Simulation summary

## c-BN, Cu substitutional on B, charge +1, spin 3/2, about Td symmetry, nucleus: B with 4 N at 1.56 to 1.57 Å, 3.62 Å from the atom with the most spin, mean of 6 alike
HSE results
quadrupole coupling eQVzz/h of ¹¹B: -0.09 MHz
net spin on the atom (in its Voronoi cell): 0.000 electrons